First-principles data

Task: estimate the PBE result for tetragonal KB<sub>5</sub>C in No. 129.
Answer: density 2.47 g/cm³, energy above competing phases -61 meV/atom and cohesive energy 5.85 eV/atom

Task: estimate the r²SCAN+rVV10 result for monoclinic KAgO<sub>2</sub> in No. 12.
Answer: density 4.74 g/cm³, energy above competing phases 17 meV/atom and cohesive energy 3.25 eV/atom